Computed values

Compound; Case; Theory; Remark; Enthalpy of mixing from the two-dimensional end members MoTe2 and MoSe2 of the same structure type [meV/atom]
Mo3Te2Se4; sheet; GGA-PBE; doubtful: it includes the strain energy of another functional's geometry; 7.066